Simulation summary

| Crystal | Symmetry | System | Functional | Result |
|---|---|---|---|---|
| Sn₂SeTe₃ | P3m1, #156 | - | optB88-vdW | density of states N(E) averaged over approximately E_F ± 0.2 eV 0.632 states/eV per atom |
| IrCoAl₄ | Cmmm, #65 | +1.5% uniaxial deformation along [100] | GGA-PBEsol | density of states N(E) averaged over approximately E_F ± 0.2 eV 0.421 states/eV per atom; strain energy 3.269 meV per atom; uniaxial stress σ (positive in tension) 4.663 GPa |
| ScZrGa₂ | Pmmm, #47 | (001) biaxial strain, ε_∥ = +2%, ε_⊥ = 0 | GGA-PBEsol | density of states N(E) averaged over approximately E_F ± 0.2 eV 0.794 states/eV per atom; mean carrier speed at the Fermi energy 3.388 10⁵ m/s; strain energy 8.852 meV per atom; direction-averaged in-plane stress σ_ip (positive for tension) 4.016 GPa |
| VNbSiN | R3m, #160 | at 1.5 GPa | GGA-PBEsol | density of states N(E) averaged over approximately E_F ± 0.2 eV 0.903 states/eV per atom; mean carrier speed at the Fermi energy 3.100 10⁵ m/s |
| TaSTe | P-6m2 | - | vdW-DF-C09 | density of states N(E) averaged over approximately E_F ± 0.2 eV 1.155 states/eV per atom |
| rock-salt hafnium(III) nitride | Fm3̄m, #225 | - | PBE+SOC | density of states N(E) averaged over approximately E_F ± 0.2 eV 0.301 states/eV per atom; mean carrier speed at the Fermi energy 10.80 10⁵ m/s |
| Si₇C | P4̄3m, #215 | +1% uniaxial deformation along [001] | GFN1-xTB (tight binding) | density of states N(E) averaged over approximately E_F ± 0.2 eV 0.142 states/eV per atom; strain energy 0.604 meV per atom; uniaxial stress σ (positive in tension) 0.998 GPa |
| Ga₄S₃Te₃ | C2/m, #12 | - | DFT-LDA | density of states N(E) averaged over approximately E_F ± 0.2 eV 0.282 states/eV per atom |
| simple cubic Bi | Pm-3m | - | PBE+SOC | density of states N(E) averaged over approximately E_F ± 0.2 eV 0.616 states/eV per atom; mean carrier speed at the Fermi energy 11.53 10⁵ m/s |
| Ir₂NiGe₂Si | P3m1, #156 | - | GGA-PBEsol | density of states N(E) averaged over approximately E_F ± 0.2 eV 0.547 states/eV per atom |
| AgCu₅Sn₂ | Pm, #6 | - | GGA-PBE | density of states N(E) averaged over approximately E_F ± 0.2 eV 0.286 states/eV per atom |
| SrRuPt | Imma, #74 | - | GGA-PBEsol | density of states N(E) averaged over approximately E_F ± 0.2 eV 0.712 states/eV per atom |